Computed values

Crystal	Space group	Case	Theory	Remark	Result
SrGa2 intermetallic	P6/mmm	-3% axial strain in the [1-100] direction	r2SCAN meta-GGA	doubtful	energy relative to the unstrained structure 10.03 meV per atom
lead mercury selenide (PbHg4Se5)	I4/mmm	pressure: 3 GPa	DFT (PBE)	-	unit-cell parameter a 4.113 Å; cell length c 28.76 Å; D_calc 9.587 g/cm^3; average nearest-neighbor distance 2.838 Å; ⟨d⟩ from the Hg site to its 6 NNs 2.890 Å
NiAu intermetallic	R-3m	(0001) in-plane biaxial strain of -1%	DFT (PBE)	-	mean atomic volume 15 A^3/atom
AlRhCo2 intermetallic	R-3m	same cell size and shape as IrRhCo2	DFT (PBE)	-	mean density of states in a window of roughly ±0.2 eV centred on E_F 1.222 states/eV per atom; average Fermi velocity 2.384 10⁵ m/s; spin polarization ratio near the Fermi energy -31.12 %; max. atomic spin moment m_s 1.320 μB